Relaxed structures from a DFT study of Ru substituting for Al at the coincidence interface of NiAl(110) with O-terminated α-quartz SiO2(0001)

They can include metastable forms and reference structures, such as a clean host or a free molecule. Learned potentials proposed many of the starting structures, and made any amorphous part.

A periodic cell (Al91Ni92O96RuSi40, net moment 2.5 μB), relaxed in r2SCAN with the first 54 atoms held:
320
Lattice="8.5906 0 0 0 20.2483 0 -0.2055 -1.1179 22.9978" pbc="T T T"
Al 0.323 1.729 0.011
Al 5.979 9.548 0.025
Al 0.394 13.598 -0.001
Ni 4.376 11.595 0.145
Ni 4.623 15.631 0.084
Ni 7.573 15.771 0.084
Al 6.074 5.73 0.183
Ni 1.766 19.882 0.2
Ni 4.412 19.917 0.238
Ni 7.407 20.069 0.189
Ni 7.306 3.6 0.286
Ni 2.131 4.267 0.263
Ni 1.568 7.398 0.301
Ni 7.726 11.599 0.334
Ni 4.506 3.777 0.377
Ni 7.671 7.635 0.387
Ni 3.167 9.546 0.438
Ni 1.755 11.624 0.533
O 2.204 10.683 20.132
Si 1.721 12.199 20.113
Si 6.151 -0.818 20.418
Si 1.805 7.101 20.401
Si 5.924 9.851 20.381
Si 6.051 14.707 20.443
Si 1.688 17.089 20.406
Si 5.831 4.633 20.533
Si 1.35 2.234 20.606
O 5.475 0.411 21.19
O 1.165 8.38 21.202
O 6.087 8.532 21.294
O 2.344 15.921 21.348
O 1.01 3.581 21.419
O 5.422 11.062 21.354
O 6.557 13.489 21.383
O 5.229 15.69 21.448
O 6.41 18.176 21.432
O 2.326 6.003 21.451
Al 2.36 9.73 21.535
O 0.728 17.831 21.503
O 6.87 3.853 21.569
O 1.46 12.817 21.64
O 1.416 0.973 21.668
O 4.889 5.296 21.715
Al -0.101 4.444 22.546
Al 3.287 5 22.596
Al 5.874 12.322 22.563
Al 5.809 16.915 22.613
Al 5.644 0.659 22.918
Al 0.334 8.46 22.94
Al 3.006 16.685 22.894
Al 0.069 16.781 22.876
Al 2.833 0.674 22.972
Al 2.891 12.56 22.989
Ni 1.487 14.754 22.977
Ni 4.7 13.733 1.826
Ni 4.662 17.791 1.836
Ni 7.374 17.814 1.767
Ni 7.428 13.739 1.917
Al 3.176 15.746 1.941
Ni 1.737 17.77 1.906
Ni 7.423 1.651 2.007
Al 0.365 3.657 2.033
Al 0.327 15.738 1.969
Al 6.059 15.761 1.977
Al 0.268 19.822 2.047
Ni 1.721 1.56 2.064
Ni 4.569 1.609 2.076
Ni 4.496 5.674 2.066
Ni 7.559 5.655 2.066
Al 3.198 7.736 2.057
Al 6.009 7.65 2.087
Ni 7.483 9.662 2.056
Al 6.049 11.71 2.069
Ni 1.756 13.708 2.096
Al 3.126 19.816 2.123
Al 6.004 19.864 2.062
Al 6.001 3.663 2.203
Ni 1.772 5.702 2.188
Ni 4.721 9.71 2.191
Al 3.27 11.69 2.249
Al 3.118 3.594 2.252
Al 0.379 7.701 2.269
Ni 1.698 9.725 2.32
Al 0.284 11.717 2.321
Al 0.268 17.771 3.919
Al 3.191 17.774 3.94
Al 6.037 13.747 4.048
Ni 7.456 15.75 4.005
Ni 1.754 15.753 3.954
Ni 4.626 15.773 3.98
Al 6.042 17.791 3.962
Al 0.282 1.597 4.09
Al 3.142 1.583 4.135
Al 6.038 1.599 4.111
Ni 7.496 3.626 4.109
Al 0.322 5.648 4.146
Al 6.032 5.639 4.107
Ni 7.449 7.648 4.105
Ni 4.603 7.654 4.077
Al 3.223 13.75 4.075
Al 0.298 13.751 4.109
Ni 1.687 19.808 4.074
Ni 4.603 19.809 4.064
Ni 7.459 19.817 4.069
Ni 1.686 3.616 4.179
Ni 4.593 3.615 4.174
Al 3.17 5.647 4.177
Ni 1.804 7.685 4.185
Al 0.293 9.701 4.225
Al 3.218 9.697 4.209
Al 6.069 9.689 4.159
Ni 1.782 11.719 4.239
Ni 4.665 11.716 4.216
Ni 7.425 11.737 4.228
Ni 1.725 17.8 5.886
Al 0.359 15.753 6.041
Al 3.144 15.762 6.031
Al 6.037 15.763 6.048
Ni 4.577 17.802 5.998
Ni 7.49 17.764 5.984
Ni 4.604 1.616 6.139
Ni 7.484 5.659 6.137
Al 6.021 7.657 6.108
Ni 1.775 13.723 6.138
Al 0.295 19.813 6.112
Al 3.14 19.829 6.079
Al 6.035 19.815 6.081
Ni 1.683 1.589 6.174
Ni 7.487 1.589 6.177
Al 0.303 3.633 6.208
Al 3.123 3.619 6.173
Al 6.072 3.608 6.179
Ni 4.621 5.604 6.172
Ni 1.718 5.67 6.19
Al 0.324 7.69 6.17
Al 3.207 7.668 6.192
Ni 1.763 9.718 6.238
Ni 4.642 9.696 6.225
Ni 7.457 9.704 6.183
Al 0.306 11.726 6.24
Al 3.212 11.72 6.223
Al 6.052 11.747 6.247
Ni 4.613 13.751 6.153
Ni 7.472 13.753 6.176
Ni 4.489 15.801 8.028
Ni 7.599 15.767 8.027
Al 0.36 17.78 7.955
Al 3.085 17.803 7.954
Al 6.038 17.766 7.967
Al 6.038 1.529 8.144
Al 3.149 1.59 8.103
Ni 4.541 3.606 8.144
Al 6.114 5.63 8.131
Ni 7.413 7.707 8.068
Ni 4.551 19.791 8.057
Ni 7.472 19.796 8.135
Al 0.293 1.578 8.232
Al 3.15 5.648 8.161
Al 0.273 5.704 8.22
Ni 4.658 7.646 8.184
Ni 1.788 7.695 8.2
Al 0.279 9.699 8.208
Al 3.211 9.675 8.219
Al 6.084 9.708 8.193
Al 0.382 13.741 8.153
Al 3.222 13.727 8.197
Al 5.965 13.842 8.232
Ni 1.728 19.839 8.219
Ni 1.715 3.641 8.309
Ni 7.552 3.598 8.255
Ni 1.801 11.716 8.271
Ni 4.636 11.707 8.275
Ni 7.426 11.798 8.323
Ni 1.79 15.715 8.284
Ni 6.076 15.847 9.844
Ni 4.549 17.761 9.761
Ni 7.483 17.827 9.796
Ni 7.496 13.827 9.94
Ni 4.559 1.56 9.993
Ni 4.679 5.642 9.955
Ni 1.723 5.686 10.04
Ni 1.684 17.814 9.956
Ni 1.838 1.581 10.056
Ni 7.385 1.62 10.123
Al 5.968 3.553 10.074
Ni 0.182 7.623 10.072
Ni 1.697 9.671 10.055
Ni 4.724 9.666 10.052
Ni 1.812 13.666 10.11
Ni 7.449 5.459 10.164
Ru 6.135 7.638 10.221
Ni 7.46 9.696 10.168
Ni 5.927 19.721 10.174
Al 0.139 -0.389 10.345
Al 0.324 11.797 10.321
Al 0.254 15.865 10.318
Al 3.294 -0.508 10.444
Al 3.263 7.661 10.415
Al 3.252 11.602 10.353
Al 3.298 15.822 10.351
Al 3.244 3.659 10.485
Al 6.026 11.836 10.519
Al 0.414 3.543 10.646
O 4.564 12.361 11.624
O 7.657 11.25 11.662
O 3.152 14.552 11.651
Al 6.004 17.514 11.659
O 0.197 15.346 12.024
Al 5.542 0.887 12.09
Al 0.931 7.984 12.192
Al 1.362 18.363 12.182
O 0.314 -0.431 12.318
O 3.636 4.147 12.258
O 0.656 4.164 12.344
Al 5.266 5.383 12.281
O 7.072 5.568 12.293
O 2.764 7.92 12.26
O 2.913 19.204 12.543
Si 3.939 13.522 12.649
O 7.104 1.44 12.668
O 4.613 17.17 12.69
O 7.232 17.383 12.892
O 4.443 1.72 13.148
O 0.507 9.406 13.073
Si 8.347 5.173 13.188
O 4.988 6.835 13.16
Si 8.173 10.696 13.156
Si 8.207 16.186 13.238
Si 8.277 0.646 13.392
Si 4.025 18.429 13.441
Si 4.006 3.178 13.515
Si 3.824 7.825 13.519
O 5.124 14.284 13.475
O 0.624 6.6 13.688
O 2.954 12.723 13.696
O 0.99 17.237 13.683
O 5.239 19.514 13.734
O 0.407 11.943 13.798
O 0.796 1.68 13.94
O 5.293 4.179 13.948
O 4.421 9.267 13.959
O 6.831 10.363 13.968
O 7.558 15.188 14.346
O 7.788 4.599 14.613
O 7.657 -0.18 14.663
O 2.924 3.092 14.706
O 2.98 7.198 14.749
Si 1.756 12.178 14.674
Si 6.083 14.598 14.761
O 3.297 17.93 14.805
Si 5.711 9.647 14.864
Si 6.158 -0.59 15.099
Si 1.819 17.386 15.137
Si 1.731 2.097 15.182
Si 6.31 4.4 15.232
Si 1.454 6.943 15.154
O 2.033 10.773 15.456
O 6.245 13.196 15.54
O 6.28 8.306 15.584
O 1.722 15.911 15.696
O 2.227 0.7 15.825
O 0.94 8.313 15.841
O 1.495 13.3 15.809
O 5.437 15.691 15.774
O 6.126 18.256 15.86
O 5.466 0.561 15.983
O 5.829 5.703 16.036
O 5.292 10.724 15.98
O 6.223 3.086 16.131
O 1.41 5.655 16.108
O 1.151 18.485 16.093
O 0.976 2.979 16.313
Si 1.548 9.668 16.552
Si 5.732 12.126 16.64
Si 6.051 7.165 16.703
Si 1.571 14.643 16.684
Si 5.752 16.954 16.742
Si 1.713 -0.432 16.857
Si 5.674 1.816 16.966
Si 1.24 4.371 17.091
O 2.836 9.264 17.433
O 4.404 12.636 17.392
O 0.369 10.255 17.491
O 0.205 14.774 17.539
O 4.253 2.199 17.635
O 7.387 7.066 17.62
O 4.76 7.497 17.6
O 2.884 14.716 17.616
O 4.406 17.207 17.613
O 0.468 0.125 17.696
O 6.934 11.926 17.68
O 7.057 16.718 17.669
O 2.987 -0.813 17.753
O -0.113 4.642 17.945
O 2.579 4.224 18.021
O 6.757 1.429 18.075
Si 3.863 8.547 18.445
Si 3.848 13.722 18.44
Si 8.056 11.134 18.513
Si 8.147 15.889 18.523
Si 3.874 18.387 18.598
Si 3.602 3.173 18.745
Si 7.952 5.99 18.683
Si 8.042 0.76 18.764
O 0.808 16.747 19.087
O 4.818 9.605 19.199
O 0.371 12.28 19.232
O 5.11 14.413 19.157
O 5.212 19.065 19.155
O 0.65 6.569 19.43
O 0.181 1.961 19.546
O 4.848 3.884 19.506
O 3.047 7.692 19.555
O 7.331 10.212 19.627
O 2.929 13.097 19.584
O 6.742 5.649 19.695
O 7.593 -0.4 19.785
O 2.767 2.323 19.833
O 7.418 15.314 19.832
O 2.962 17.908 19.836

A slab (Al91Ni92O96RuSi40, net moment 1.6 μB), relaxed in r2SCAN with the first 54 atoms held:
320
Lattice="8.5906 0 0 0 20.2483 0 0 0 36.5" pbc="T T F"
Si 1.721 12.199 15.049
O 2.204 10.683 15.067
Si 1.805 7.101 15.336
Si 5.924 9.851 15.316
Si 1.688 17.089 15.341
Si 6.051 14.707 15.378
Si 6.151 19.43 15.353
Si 1.35 2.234 15.541
Si 5.831 4.633 15.468
O 5.475 0.411 16.125
O 1.165 8.38 16.137
O 6.087 8.532 16.229
O 5.422 11.062 16.289
O 6.557 13.489 16.318
O 2.344 15.921 16.283
O 1.01 3.581 16.354
O 2.326 6.003 16.386
O 5.229 15.69 16.383
O 0.728 17.831 16.438
O 6.41 18.176 16.367
O 6.87 3.853 16.504
Al 2.36 9.73 16.47
O 1.416 0.973 16.603
O 4.889 5.296 16.65
O 1.46 12.817 16.575
Al 8.49 4.444 17.481
Al 3.287 5 17.531
Al 5.874 12.322 17.498
Al 5.809 16.915 17.548
Al 3.006 16.685 17.829
Al 0.069 16.781 17.811
Al 0.117 0.612 17.944
Al 2.833 0.674 17.907
Al 5.644 0.659 17.853
Al 0.334 8.46 17.875
Al 0.188 12.48 17.932
Al 2.891 12.56 17.924
Ni 1.487 14.754 17.912
Al 5.774 8.43 17.958
Ni 4.417 14.513 18.017
Ni 7.367 14.653 18.017
Al 5.869 4.613 18.116
Ni 4.17 10.477 18.078
Ni 1.561 18.764 18.133
Ni 7.201 18.951 18.122
Ni 7.101 2.482 18.219
Ni 1.925 3.15 18.195
Ni 1.363 6.28 18.234
Ni 4.206 18.799 18.171
Ni 4.3 2.659 18.31
Ni 7.466 6.517 18.319
Ni 7.521 10.481 18.267
Ni 2.962 8.428 18.371
Ni 1.549 10.507 18.466
O 3.617 18.618 6.504
O 4.512 12.82 6.592
O 8.094 16.004 6.606
O 0.29 10.148 6.721
O 0.01 0.393 6.843
O 4.613 2.855 6.846
O 8.557 5.291 6.85
O 4.348 7.269 6.87
O 5.249 11.877 7.674
O 0.923 4.362 7.766
O 5.014 16.924 7.787
O 0.912 19.724 7.816
O 5.272 1.83 7.907
O 0.964 9.303 7.918
Si 7.527 16.322 8.05
Si 3.849 18.122 8.016
O 5.218 6.63 8.069
Si 4.049 12.87 8.142
Si 8.335 10.337 8.232
O 6.293 17.475 8.17
Si 8.288 0.369 8.429
Si 4.067 2.82 8.366
Si 8.297 5.2 8.441
Si 3.971 7.626 8.402
O 2.628 12.288 8.579
O 6.915 9.771 8.677
O 6.962 14.954 8.743
O 2.581 17.401 8.7
O 2.621 2.28 8.757
O 7.056 4.423 9.072
O 2.669 7.039 9.106
O 4.365 9.04 9.066
O 0.115 11.643 9.105
O 4.423 14.099 9.107
O 8.554 17.044 9.089
O 4.404 19.228 9.07
O 7.016 19.919 9.057
O 0.129 1.6 9.384
O 4.447 3.98 9.425
O 0.092 6.423 9.422
Si 5.734 9.573 9.749
Si 1.528 12.128 9.747
Si 5.807 14.618 9.796
Si 1.383 17.335 9.764
Si 5.696 19.638 9.929
Si 1.565 2.074 9.953
Si 5.846 4.386 10.131
Si 1.427 6.998 10.131
O 5.403 10.953 10.513
O 1.347 13.518 10.524
O 1.287 18.725 10.611
O 5.353 0.792 10.682
O 1.102 8.477 10.688
O 5.47 15.913 10.69
O 1.327 3.461 10.763
O 5.669 5.838 10.816
O 6.234 8.461 10.814
O 2.006 10.987 10.79
O 6.306 13.432 10.781
O 1.712 16.149 10.816
O 2.147 0.959 10.963
O 6 18.515 11.057
O 6.157 3.275 11.268
O 1.823 5.999 11.357
Si 1.655 9.666 11.635
Si 5.829 12.111 11.556
Si 1.588 14.736 11.552
Si 6.063 7.13 11.69
Si 5.788 17.074 11.746
Si 1.777 19.814 11.689
Si 5.725 1.824 11.849
Si 1.515 4.524 11.954
O 3.014 9.156 12.329
O 2.978 14.536 12.371
O 7.461 6.893 12.469
O 7.065 11.631 12.46
O 4.531 12.421 12.477
O 0.285 14.745 12.535
O 3.07 19.316 12.513
O 7.151 16.767 12.577
O 4.381 2.006 12.743
O 0.518 10.003 12.728
O 4.487 17.106 12.73
O 0.58 20.117 12.729
O 6.928 1.28 12.768
O 0.124 4.592 12.815
O 4.872 7.339 12.763
O 2.749 4.112 12.926
Si 3.886 13.626 13.338
Si 3.948 8.472 13.431
Si 8.174 15.881 13.443
Si 8.122 11.023 13.493
Si 3.876 18.369 13.533
Si 8.121 0.66 13.641
Si 8.047 5.869 13.562
Si 3.683 3.058 13.72
O 0.822 16.733 14.042
O 4.851 9.607 14.132
O 5.101 14.361 14.114
O 5.176 19.108 14.118
O 0.359 12.251 14.18
O 0.23 1.9 14.435
O 0.664 6.548 14.374
O 4.874 3.826 14.5
O 2.901 13.115 14.5
O 6.825 5.527 14.576
O 3.068 7.731 14.569
O 7.354 10.218 14.66
O 7.588 19.859 14.744
O 2.796 2.309 14.84
O 7.402 15.331 14.755
O 2.925 17.975 14.787
Ni 7.177 16.688 19.72
Ni 4.481 12.613 19.764
Ni 7.213 12.614 19.824
Ni 1.526 16.652 19.85
Ni 4.453 16.677 19.781
Ni 7.219 0.535 19.923
Al 0.121 14.62 19.904
Al 2.965 14.635 19.873
Al 5.851 14.644 19.901
Ni 1.517 0.435 19.989
Ni 4.36 0.494 19.989
Al 0.16 2.54 19.958
Ni 7.343 4.53 20.018
Ni 4.296 4.555 20.012
Al 5.811 6.529 20.039
Al 2.99 6.613 20.008
Ni 7.271 8.548 20.002
Al 5.836 10.587 19.98
Ni 1.553 12.591 20.021
Al 0.06 18.698 19.987
Al 5.801 18.741 19.991
Al 5.795 2.547 20.126
Ni 1.555 4.578 20.142
Ni 4.518 8.579 20.132
Al 2.922 18.688 20.059
Al 2.91 2.48 20.176
Al 0.155 6.573 20.219
Ni 1.48 8.594 20.247
Al 0.077 10.594 20.237
Al 3.061 10.556 20.169
Al 5.82 12.635 21.95
Ni 1.546 14.633 21.891
Ni 7.242 14.643 21.923
Ni 4.417 14.658 21.898
Al 0.066 16.653 21.901
Al 2.979 16.654 21.907
Al 5.836 16.67 21.914
Al 0.065 0.471 21.994
Al 2.959 0.456 22.042
Al 5.825 0.474 22.018
Ni 7.284 2.499 22.017
Al 0.079 12.638 22.012
Al 3.021 12.633 21.993
Ni 1.486 18.679 22.014
Ni 4.414 18.673 22
Ni 7.237 18.689 22.014
Ni 1.483 2.492 22.097
Ni 4.389 2.499 22.08
Al 0.1 4.527 22.112
Al 2.968 4.531 22.117
Al 5.829 4.52 22.064
Ni 4.411 6.539 22.055
Ni 7.228 6.524 22.099
Ni 1.587 6.559 22.136
Al 3 8.57 22.136
Al 5.864 8.56 22.113
Ni 1.571 10.609 22.137
Ni 4.459 10.595 22.108
Ni 7.201 10.622 22.104
Al 0.075 8.572 22.159
Al 2.972 14.645 23.949
Ni 1.536 16.66 23.904
Ni 1.503 0.48 24.004
Ni 1.563 12.609 24.026
Ni 7.216 12.629 24.035
Al 0.104 14.642 23.951
Al 5.82 14.657 23.957
Ni 4.41 16.688 23.988
Ni 7.23 16.67 24.011
Al 0.081 18.688 24.015
Al 2.963 18.693 23.999
Ni 4.427 0.477 24.053
Ni 7.232 0.473 24.056
Al 0.08 2.515 24.102
Al 2.958 2.504 24.094
Al 5.841 2.491 24.088
Ni 1.532 4.548 24.134
Ni 4.425 4.502 24.124
Ni 7.237 4.531 24.149
Al 3.002 6.547 24.141
Al 0.092 6.551 24.127
Ni 4.424 8.559 24.145
Al 0.092 10.602 24.098
Al 2.991 10.597 24.105
Al 5.84 10.602 24.125
Ni 4.425 12.621 24.084
Al 5.822 18.698 24.054
Al 5.821 6.534 24.15
Ni 1.534 8.58 24.161
Ni 7.262 8.563 24.17
Ni 7.271 14.671 25.946
Al 0.169 16.653 25.931
Al 0.129 0.471 25.991
Al 2.92 0.473 25.972
Al 0.093 12.632 25.988
Ni 1.546 14.623 25.977
Ni 4.37 14.687 25.952
Al 2.918 16.666 25.962
Ni 1.538 18.69 26.009
Ni 4.336 18.69 26.043
Ni 1.534 2.517 26.129
Ni 4.401 2.463 26.104
Ni 7.257 2.479 26.105
Al 2.974 4.523 26.119
Al 0.108 4.551 26.14
Ni 1.564 6.568 26.101
Al 2.99 8.594 26.137
Ni 1.532 10.605 26.098
Ni 4.413 10.614 26.091
Ni 7.263 10.61 26.109
Al 3 12.626 26.101
Al 5.79 16.69 26.109
Ni 7.291 18.666 26.054
Al 5.827 0.429 26.188
Al 5.813 4.475 26.217
Ni 7.232 6.55 26.161
Ni 4.4 6.563 26.211
Al 0.105 8.554 26.195
Al 5.822 8.585 26.155
Al 5.78 12.701 26.201
Ni 4.136 0.401 27.933
Ni 7.489 0.434 27.948
Ni 1.549 0.497 27.938
Ni 7.35 12.617 27.938
Ni 1.485 12.652 27.921
Ni 4.204 16.6 27.945
Ni 7.448 16.68 27.867
Ni 1.55 4.468 28.037
Ni 5.873 14.751 27.956
Ni 1.492 16.65 28.023
Ni 7.322 4.605 28.084
Ni 4.298 4.696 28.116
Ni 0.171 6.529 28.09
Ni 7.235 8.646 28.108
Ni 1.592 8.691 28.089
Ni 4.389 8.684 28.083
Al 0.063 14.597 28.051
Al 3.004 14.574 28.07
Al 0.133 18.723 28.094
Ni 5.798 18.664 28.095
Al 0.018 2.514 28.214
Al 3.083 2.534 28.225
Al 0.115 10.668 28.218
Al 2.972 10.713 28.162
Al 5.851 10.659 28.164
Al 2.979 18.63 28.178
Ru 5.824 2.385 28.275
Al 2.832 6.622 28.263
Al 5.89 6.642 28.288
Al 5.804 0.3 29.551
Al 5.859 16.729 29.566
Al 5.805 4.147 29.836
Al 0.142 8.036 29.795
Al 0.008 16.643 29.956

A slab (Al91Ni92O96RuSi40, net moment 1.6 μB), relaxed in r2SCAN with the first 54 atoms held:
320
Lattice="8.5906 0 0 0 20.2483 0 0 0 36.5" pbc="T T F"
Si 1.721 12.199 15.049
O 2.204 10.683 15.067
Si 1.805 7.101 15.336
Si 5.924 9.851 15.316
Si 1.688 17.089 15.341
Si 6.051 14.707 15.378
Si 6.151 19.43 15.353
Si 1.35 2.234 15.541
Si 5.831 4.633 15.468
O 5.475 0.411 16.125
O 1.165 8.38 16.137
O 6.087 8.532 16.229
O 5.422 11.062 16.289
O 6.557 13.489 16.318
O 2.344 15.921 16.283
O 1.01 3.581 16.354
O 2.326 6.003 16.386
O 5.229 15.69 16.383
O 0.728 17.831 16.438
O 6.41 18.176 16.367
O 6.87 3.853 16.504
Al 2.36 9.73 16.47
O 1.416 0.973 16.603
O 4.889 5.296 16.65
O 1.46 12.817 16.575
Al 8.49 4.444 17.481
Al 3.287 5 17.531
Al 5.874 12.322 17.498
Al 5.809 16.915 17.548
Al 3.006 16.685 17.829
Al 0.069 16.781 17.811
Al 0.117 0.612 17.944
Al 2.833 0.674 17.907
Al 5.644 0.659 17.853
Al 0.334 8.46 17.875
Al 0.188 12.48 17.932
Al 2.891 12.56 17.924
Ni 1.487 14.754 17.912
Al 5.774 8.43 17.958
Ni 4.417 14.513 18.017
Ni 7.367 14.653 18.017
Al 5.869 4.613 18.116
Ni 4.17 10.477 18.078
Ni 1.561 18.764 18.133
Ni 7.201 18.951 18.122
Ni 7.101 2.482 18.219
Ni 1.925 3.15 18.195
Ni 1.363 6.28 18.234
Ni 4.206 18.799 18.171
Ni 4.3 2.659 18.31
Ni 7.466 6.517 18.319
Ni 7.521 10.481 18.267
Ni 2.962 8.428 18.371
Ni 1.549 10.507 18.466
O 3.618 18.617 6.501
O 4.516 12.815 6.593
O 8.099 15.998 6.607
O 0.294 10.147 6.721
O 0.01 0.393 6.846
O 4.615 2.851 6.846
O 8.559 5.292 6.849
O 4.344 7.271 6.868
O 5.253 11.877 7.679
O 0.924 4.361 7.764
O 5.019 16.925 7.783
O 0.915 19.727 7.82
O 5.274 1.829 7.909
O 0.966 9.303 7.921
Si 7.531 16.321 8.05
Si 3.853 18.121 8.013
O 5.216 6.63 8.064
Si 4.052 12.871 8.142
Si 8.337 10.338 8.231
O 6.298 17.475 8.167
Si 8.289 0.369 8.432
Si 4.068 2.819 8.366
Si 8.298 5.2 8.439
Si 3.971 7.627 8.401
O 2.631 12.289 8.58
O 6.917 9.774 8.676
O 6.965 14.955 8.745
O 2.587 17.4 8.7
O 2.622 2.279 8.758
O 7.056 4.424 9.069
O 2.672 7.039 9.109
O 4.367 9.041 9.065
O 0.117 11.645 9.103
O 4.424 14.103 9.103
O 8.558 17.045 9.087
O 4.408 19.228 9.066
O 7.02 19.918 9.063
O 0.129 1.603 9.386
O 4.448 3.98 9.423
O 0.095 6.422 9.422
Si 5.736 9.574 9.748
Si 1.53 12.129 9.747
Si 5.807 14.62 9.795
Si 1.387 17.335 9.762
Si 5.696 19.639 9.93
Si 1.565 2.076 9.954
Si 5.847 4.387 10.129
Si 1.428 6.998 10.131
O 5.404 10.952 10.513
O 1.347 13.519 10.524
O 1.292 18.726 10.608
O 5.351 0.793 10.682
O 1.102 8.477 10.688
O 5.469 15.915 10.689
O 1.329 3.463 10.762
O 5.67 5.838 10.815
O 6.236 8.46 10.811
O 2.006 10.988 10.79
O 6.304 13.433 10.78
O 1.713 16.151 10.817
O 2.146 0.961 10.965
O 5.998 18.517 11.06
O 6.158 3.274 11.266
O 1.822 6.001 11.359
Si 1.654 9.667 11.635
Si 5.828 12.111 11.555
Si 1.589 14.737 11.551
Si 6.064 7.13 11.689
Si 5.787 17.075 11.747
Si 1.778 19.814 11.689
Si 5.726 1.824 11.848
Si 1.515 4.525 11.954
O 3.013 9.158 12.33
O 2.978 14.536 12.371
O 7.461 6.893 12.469
O 7.064 11.633 12.46
O 4.53 12.42 12.476
O 0.285 14.746 12.535
O 3.07 19.317 12.513
O 7.15 16.767 12.577
O 4.382 2.008 12.742
O 0.517 10.004 12.727
O 4.486 17.105 12.731
O 0.58 20.115 12.729
O 6.929 1.28 12.766
O 0.124 4.592 12.815
O 4.872 7.34 12.761
O 2.748 4.113 12.927
Si 3.886 13.625 13.338
Si 3.948 8.473 13.431
Si 8.174 15.881 13.443
Si 8.121 11.024 13.493
Si 3.876 18.369 13.533
Si 8.121 0.66 13.64
Si 8.047 5.869 13.562
Si 3.683 3.058 13.72
O 0.822 16.733 14.042
O 4.851 9.607 14.132
O 5.102 14.36 14.113
O 5.176 19.107 14.118
O 0.359 12.252 14.18
O 0.231 1.899 14.434
O 0.664 6.548 14.374
O 4.874 3.827 14.499
O 2.901 13.115 14.5
O 6.825 5.527 14.576
O 3.068 7.73 14.569
O 7.354 10.219 14.659
O 7.587 19.859 14.744
O 2.797 2.309 14.84
O 7.402 15.331 14.755
O 2.925 17.975 14.787
Ni 7.177 16.691 19.718
Ni 4.482 12.619 19.763
Ni 7.214 12.616 19.829
Ni 1.524 16.654 19.85
Ni 4.453 16.679 19.777
Ni 7.22 0.532 19.931
Al 0.121 14.621 19.902
Al 2.963 14.636 19.869
Al 5.851 14.647 19.897
Ni 1.517 0.443 19.989
Ni 4.358 0.493 19.996
Al 0.157 2.538 19.965
Ni 7.348 4.528 20.008
Ni 4.295 4.558 20.003
Al 5.816 6.531 20.028
Al 2.989 6.616 20.001
Ni 7.274 8.553 20.004
Al 5.835 10.591 19.986
Ni 1.553 12.59 20.02
Al 0.063 18.702 19.986
Al 5.8 18.744 19.991
Al 5.795 2.545 20.13
Ni 1.554 4.581 20.132
Ni 4.519 8.582 20.132
Al 2.918 18.694 20.057
Al 2.915 2.482 20.181
Al 0.155 6.579 20.212
Al 0.077 10.597 20.243
Al 3.065 10.56 20.173
Ni 1.481 8.6 20.258
Ni 1.545 14.637 21.885
Ni 7.24 14.646 21.916
Ni 4.416 14.661 21.887
Al 0.065 16.659 21.896
Al 2.976 16.658 21.902
Al 5.833 16.677 21.907
Al 0.079 0.48 22.007
Al 5.817 0.479 22.027
Ni 7.275 2.5 22.035
Ni 4.424 6.544 22.018
Al 0.081 12.639 22.013
Al 3.021 12.634 21.994
Al 5.818 12.638 21.953
Ni 1.489 18.681 22.014
Ni 4.401 18.681 21.993
Ni 7.243 18.7 22.006
Al 2.947 0.468 22.056
Ni 1.482 2.512 22.096
Ni 4.397 2.512 22.103
Al 0.088 4.532 22.1
Al 2.973 4.535 22.106
Al 5.836 4.527 22.055
Ni 7.233 6.536 22.085
Ni 1.573 6.565 22.127
Al 3.013 8.575 22.14
Al 5.865 8.568 22.123
Ni 1.578 10.603 22.145
Ni 4.46 10.595 22.128
Ni 7.197 10.629 22.117
Al 0.069 8.58 22.174
Al 0.102 14.648 23.943
Al 2.971 14.652 23.941
Ni 1.534 16.671 23.907
Ni 1.563 12.615 24.017
Ni 7.216 12.633 24.039
Al 5.818 14.664 23.953
Ni 4.402 16.692 23.968
Ni 7.232 16.678 23.988
Al 0.091 18.705 24.018
Al 2.946 18.71 24.008
Al 5.816 18.703 24.024
Ni 1.506 0.494 24.054
Ni 4.404 0.494 24.077
Ni 7.244 0.484 24.059
Al 0.077 2.515 24.102
Al 2.955 2.504 24.096
Al 5.84 2.498 24.112
Ni 1.507 4.541 24.097
Ni 4.454 4.501 24.115
Al 3.022 6.545 24.054
Al 5.85 6.546 24.132
Al 0.071 6.561 24.138
Al 0.099 10.605 24.101
Al 2.996 10.603 24.12
Ni 4.424 12.626 24.089
Ni 7.236 4.528 24.155
Ni 1.55 8.586 24.166
Ni 4.441 8.573 24.181
Ni 7.248 8.583 24.206
Al 5.838 10.608 24.152
Ni 4.355 14.696 25.948
Ni 7.281 14.684 25.941
Al 0.171 16.672 25.922
Ni 4.356 6.501 26.043
Ni 1.65 6.554 25.98
Al 0.089 12.639 25.984
Ni 1.54 14.636 25.962
Al 2.909 16.684 25.959
Ni 4.333 18.7 26.005
Ni 7.285 18.668 26.015
Al 5.83 0.423 26.108
Al 0.086 0.484 26.061
Al 2.952 0.487 26.066
Ni 1.506 2.492 26.095
Ni 4.416 2.493 26.141
Ni 7.246 2.516 26.134
Al 2.941 4.488 26.055
Al 0.115 4.581 26.143
Ni 1.533 10.623 26.101
Ni 4.414 10.624 26.122
Ni 7.277 10.604 26.113
Al 2.995 12.646 26.095
Al 5.782 16.672 26.078
Ni 1.527 18.727 26.06
Ni 7.237 6.571 26.236
Al 0.142 8.544 26.212
Al 2.996 8.602 26.176
Al 5.784 12.717 26.202
Al 5.843 4.574 26.275
Al 5.814 8.548 26.267
Ni 7.445 16.671 27.846
Ni 7.359 12.633 27.938
Ni 1.471 12.68 27.914
Ni 4.188 16.605 27.94
Ni 1.533 0.447 27.982
Ni 4.388 0.465 28.04
Ni 7.261 0.518 28.035
Ni 4.178 4.439 28.049
Ni 1.561 4.462 28.027
Ni 0.457 6.598 28.011
Ni 5.869 14.768 27.953
Ni 1.484 16.701 28.029
Ni 5.788 18.543 27.952
Ni 7.347 8.634 28.142
Ni 1.597 8.714 28.108
Al 0.067 14.62 28.053
Al 2.984 14.591 28.07
Al 0.04 18.778 28.1
Al 2.928 2.413 28.229
Al 0.115 2.472 28.223
Al 5.835 2.522 28.23
Ni 7.466 4.583 28.18
Al 2.946 6.605 28.236
Ni 4.334 8.838 28.175
Al 0.122 10.669 28.236
Al 5.897 10.673 28.166
Al 2.944 10.795 28.179
Al 3.021 18.694 28.161
Ru 5.533 6.664 28.264
Al 7.516 6.717 29.621
Al 5.861 16.748 29.579
Al 5.87 19.936 29.729
Al 5.672 4.802 29.786
Al 8.575 16.698 29.95
